At the r²SCAN level, one impact of a neutral 35 eV Ar atom on chlorine-terminated silicon (100) in the 2×1 reconstruction (one Cl at each end of every dimer) (incident along the normal, aimed at a point 0.1 Å from the highest Si atom, on a line that passes 0.75 Å from Cl 1.9 Å above the top and 0.10 Å from Si at the top, slab at 0 K, at the moment of the greatest force on the projectile) (remark: not checked against measurements; one trajectory, not a mean) shows a potential energy V (zero for the slab at rest with the projectile far away) of 14.34 eV.
According to r2SCAN+rVV10 on r2SCAN geometries, one impact of a neutral 25 eV He atom on bare W(100) (incident along the normal, on a line that passes 1.87 Å from W at the top and 1.94 Å from W at the top, slab at 0 K, at the moment of the greatest force on the projectile) (remark: not checked against measurements; one trajectory, not a mean) has a potential energy V (zero for the slab at rest with the projectile far away) of 23.23 eV.